PET-OMat-S (machine-learned potential) predicts that Ag1 Al1 Cu3 (#160) has an elastic stiffness constant C$_{44}$ of 33.36 GPa, an isotropic Poisson ratio (VRH) of 0.363, a longitudinal wave velocity of the polycrystalline aggregate of 4.588 km s⁻¹, a transverse acoustic velocity v$_{T}$ in polycrystalline form of 2.127 km s⁻¹ and a Debye characteristic temperature from elastic data of 297.3 K.
DFT-PBEsol gives CsAlF$_{4}$ (cesium tetrafluoroaluminate) (#119) an elastic stiffness constant C$_{44}$ of 6.96 GPa, an isotropic Poisson ratio (VRH) of 0.326, a longitudinal wave velocity of the polycrystalline aggregate of 2.748 km s⁻¹, a transverse acoustic velocity v$_{T}$ in polycrystalline form of 1.397 km s⁻¹ and a Debye characteristic temperature from elastic data of 174.2 K.
EAM (force field) predicts that hcp aluminum has an elastic stiffness constant C$_{44}$ of 24.80 GPa, an isotropic Poisson ratio (VRH) of 0.330, a longitudinal wave velocity of the polycrystalline aggregate of 6.786 km s⁻¹, a transverse acoustic velocity v$_{T}$ in polycrystalline form of 3.417 km s⁻¹ and a Debye characteristic temperature from elastic data of 445.6 K. As measured, Al (Fm-3m) has a Poisson's ratio of 0.35 (293 K) and a transverse speed of sound of 3.04 km/s (298 K). As measured, Al (phase not stated) has a longitudinal speed of sound of 6.42 km/s (bulk (plate) velocity) and a Debye temperature of 398 K (19 to 773 K, calorimetric, heat capacity Debye fit).
PET-OMat-S (machine-learned potential) gives Gd1 Ni2 Si3 (#191) an elastic stiffness constant C$_{44}$ of 63.90 GPa.